Computed values

According to PBEsol, LaCo3Ni2 (space group Cmmm) has an average distance from Co to its 6 nearest neighbors of 2.410 Å.
According to PBEsol, Co3NiGeSi3 (space group Amm2) has an average distance from Co to its 6 nearest neighbors of 2.354 Å.
At the PBE level, NaLiTiCoO4 (space group Cm) shows an average distance from Co to its 6 nearest neighbors of 2.128 Å and an average distance from Ti to its 6 nearest neighbors of 2.001 Å.